Computed values

crystal  system  method  remark  reaction enthalpy at 298 K [eV]
reaction Cu(acac)2(g) + 3/2 O2(g) → Cu(s) + 2 CH3C(O)CHO(g) + 2 CH2CO(g) + H2O(g)  acac: acetylacetonate  ωB97M-V with measured sublimation enthalpies  this method missed its lab check  -1.90
the reaction Ru(hfac)2(CO)2(g) + 7/9 (CH3)3CNH2(g) → Ru(s) + 4 CF3CHO(g) + 13/9 CH3CCH(g) + 7/9 HCN(g) + 2 CO(g)  hfac: hexafluoroacetylacetonate  ωB97M(2) with measured sublimation enthalpies  the same calculation in ωB97M-V missed its lab check  7.67